ωB97M-V//ωB97X-D3(BJ) run on the gas-phase dissociative ionization e⁻ + W(CO)4(SMe2) → W(CO)3(SMe2) + CO⁺ + 2 e⁻ (remark: not checked against measurements) finished: thermochemical threshold energy at 0 K = 16.10 eV
HSE06+D3(BJ)//r²SCAN+rVV10 run on adsorbed Mo2 cluster on the basal plane of monolayer 1T-SnS2, lowest form found, unreacted with the surface (remark: the same calculation in r2SCAN+rVV10 missed its lab check; rests on an intact structure that is metastable against reacting with the surface; the flat form isn't level) finished: binding energy per atom against isolated adatoms (positive if bound) = -0.59 eV, energy to detach one atom as an isolated adatom = -1.17 eV, binding energy per atom against free atoms (positive if bound) = 3.25 eV
r²SCAN+rVV10 run on cubic (B1) Al0.67Sc0.33N with 2.08% cation-site Ca and 2.08% anion-site O substitution, stress-free, one quasi-random Al31Sc16CaN47O cell (remark: not checked against measurements) finished: lattice constant a = 4.232 Å
ωB97M-V//ωB97X-D3(BJ) run on the gas-phase dissociative electron attachment e⁻ + CFClBrI → CFBrI⁻ + Cl (remark: not checked against measurements) finished: thermochemical threshold energy at 0 K = 0.79 eV
LDA run on wurtzite Al0.67Sc0.33N containing 8.33 at.% gallium relative to total cations, (0001) film at -2% biaxial strain, one quasi-random Al28Sc16Ga4N48 cell (remark: the same calculation in r2SCAN+rVV10 missed its lab check) finished: optical permittivity perpendicular to c = 5.43, optical permittivity along c = 5.69
PBE0-D3(BJ) run on gaseous [Mo(NMe2)4]2 finished: Mo-N distance (centre to ligand) = 1.933 Å, intrinsic atomic orbital charge on the central Mo = 1.11 e, Bader charge on the central Mo = 1.90 e, distance between the two central atoms = 6.680 Å
r²SCAN run on P42/nmc Hf0.5Zr0.5O2 containing 6.25 cation% Al, compensating O vacancies on 1.56% and further uncompensated O vacancies on 3.12% of the O sites, stress-free, one quasi-random Hf15Zr15Al2O61 cell (remark: not checked against measurements) finished: shortest edge of the pseudocubic cell = 5.049 Å, middle edge of the pseudocubic cell = 5.054 Å, longest edge of the pseudocubic cell = 5.192 Å
r²SCAN+rVV10 run on slab model of the monoclinic HfO2 (110) surface (P21/c, free-standing, 8 cation layers), with 1 × (O replaced by NH) on each face per 38 Å² cell (remark: not checked against measurements) finished: mean bond length of NH bound to 3 cations (at the surface) = 2.21 Å, mean Bader charge of NH bound to 3 cations (at the surface) = -1.20 e, mean bond length of O bound to 2 cations (at the surface) = 1.98 Å, mean Bader charge of O bound to 2 cations (at the surface) = -1.25 e, mean bond length of O bound to 3 cations (at the surface) = 2.09 Å, mean Bader charge of O bound to 3 cations (at the surface) = -1.31 e
LDA run on antipolar Pbca phase of ZrO2 with Sc substituted on 6.25% of the cation sites and 1.56% of the O sites vacant for charge compensation, clamped to the polar phase's (001) plane at -2% biaxial strain, in its own lowest orientation, one quasi-random Zr30Sc2O63 cell (remark: not checked against measurements) finished: shortest edge of the pseudocubic cell = 4.915 Å, middle edge of the pseudocubic cell = 5.097 Å, longest edge of the pseudocubic cell = 5.213 Å
r²SCAN-D4//ωB97X-D3(BJ) run on gas-phase ion-pair formation e⁻ + SiF2(OSiMe3) → SiF(OSiMe3)⁺ + F⁻ + e⁻ (remark: not checked against measurements) finished: thermochemical threshold energy at 0 K = 10.30 eV
CCSD(T)//ωB97X-D3(BJ) run on the gas-phase dissociative ionization e⁻ + ZnMe(GeH3) → Zn(GeH3)⁺ + CH3 + 2 e⁻ (remark: not checked against measurements) finished: thermochemical threshold energy at 0 K = 9.92 eV
ωB97M-V//ωB97X-D3(BJ) run on the gas-phase dissociation SiFClI⁺ → SiFI + Cl⁺ (remark: not checked against measurements) finished: dissociation energy at 0 K = 7.96 eV